Simulation summary

We ran HSE06+D3(BJ) on wurtzite cadmium sulfide and found that its calculated lowest direct band-gap energy E_dir is 2.278 eV. As measured, it has a band gap of 2.4 eV (bulk).
We ran DFT (PBE) on Tm2Ni3Al9 (space group Cmcm) and found that its atomic volume is 15.7 A^3/atom.